Simulation summary

gaseous BH2(SMe), name: (methanethiolato)borane / ωB97X-D3(BJ) / boron–hydrogen distance (centre to ligand) 1.193 angstrom / distance between B and S 1.753 angstrom / hydrogen–boron–hydrogen angle 123 ° / minimum H-B-S angle 116 ° / maximum H–B–S valence angle 121 °